DFT-HSE06 gives the (100) surface of Au1 Pt1 Sn2 Sr1 (No. 129) (7.0 Å thick) (remark: doubtful: the cell's symmetry or starting geometry may have kept it from a lower structure) a work function Φ of 3.9 eV.

DFT-PBEsol predicts that In2 N1 Sc6 (No. 225) has a near-Fermi-level density of states (DOS, window half-width ≈ 0.2 eV) of 0.883 states/eV per atom, a Voigt–Reuss–Hill shear modulus of 54.61 GPa, a VRH-averaged elastic modulus E of 133.8 GPa, an elastic tensor component C11 of 134.5 GPa, an elastic tensor component C12 of 54.54 GPa and an elastic tensor component C44 of 67.30 GPa.